First-principles data

Q: What does r2SCAN+rVV10 give for initially bare MgO(100), after adsorbing 2.8 HBr per nm² (1.41 nm² cell) (remark: a rebuilt layer, which a real surface needn't reach; from a provisional projection)?
A: The ICOHP_avg,before of retained O–Mg back bonds for surface O that ends up bonded to 1 added H is -1.45 eV and the bond-averaged ICOHP for intact back bonds from surface O with 1 added H to neighboring Mg, after modification is -1.08 eV.

Q: What does r2SCAN+rVV10 give for an antipolar o-ZrO2 (100) film (Pbca, freestanding, 6 cation layers thick) (indexed on a 10.1 × 5.3 × 5.1 Å cell, bare) (remark: not checked against measurements)?
A: The diagonal component of the surface stress tensor along the 5.08 Å cell edge (tension positive) is -2.37 N/m, the surface stress τ transverse to the 5.08 Å unit-cell edge (τ > 0 tensile) is 0.65 N/m and the surface shear stress magnitude along the 5.08 Å cell vector is 0.00 N/m.

Q: What does r2SCAN+rVV10//rev-vdW-DF2 give for SiHF3 adsorbed on Si-terminated Mo5Si3(110) (remark: the same calculation in rev-vdW-DF2 missed its lab check; some starts fell apart, so it may be short-lived)?
A: The chemisorption or physisorption energy (negative if bound) is -0.27 eV and the E_form (ref. HF(g), SiH4(g), H2(g)) is -4.43 eV.

Task: estimate the r2SCAN+rVV10 on rev-vdW-DF2 geometries result for an ordered monolayer of the amine C12H27N (R-NH2 → RNH2*, R = dodecyl) on clean α-Al2O3(0001) surface (2.56 molecules per nm², 1 per cell) (remark: this kind of calculation missed its lab check; such changes were mostly too negative).
Answer: work function shift relative to the uncoated surface, from the vacuum potential step in the absence of band bending -1.71 eV

Q: What does PBEsol on r2SCAN geometries give for an Ag_Al center in Al3Sc (Pm-3m) (rich limits set by the pure elements or spontaneous vacancies, ignoring other compounds) (remark: not checked against measurements)?
A: The solution energy of Ag under Al-rich conditions, relative to bulk Ag is 0.02 eV and the solution energy of Ag under Sc-rich conditions, relative to bulk Ag is -0.61 eV.

Q: What does scalar-relativistic ωB97M-V give for the helium–vanadium neutral-atom pair in isolation (lowest electronic state found, classical scattering by the repulsive part of the potential, by centre-of-mass energy) (remark: not checked against measurements)?
A: The transport cross section at 100 eV is 1.23 Å², the transport cross section at 300 eV is 0.571 Å², the transport cross section at 1000 eV is 0.217 Å² and the transport cross section at 3000 eV is 0.0698 Å².

Q: What does B3LYP-D4/C-PCM give for the aqueous reaction in which water, with help from H3PO4, splits the Si-N bond of SiH2(NH2)-NHSiH3 (a molecular model of polysilazane or H-rich nitride) (3 further explicit waters, etchant at 1 mol/L, associative path) (remark: this method missed its lab check; probably overstates the barrier, as another protonated group would leave first; ωB97M-V's Si-N barriers are far below those from measured etch rates)?
A: The Gibbs free energy increase at 25 °C between the two points that define the ωB97M-V barrier is 21.9 kJ/mol.

Q: What does ωB97M-V//ωB97X-D3(BJ) give for the gas-phase dissociation Cu(nacnac)(CO)⁺ → Cu(CO) + nacnac⁺ (rearranged) (nacnac: N,N'-dimethyl-2,4-pentanediiminato) (remark: not checked against measurements)?
A: The fragmentation energy at 0 K is 2.20 eV.